At the DFT-PBE level, rhombohedral ScInGa2O6 [R3] (remark: doubtful: it includes the strain energy of another functional's geometry) shows an E_form of -2.13 eV/atom.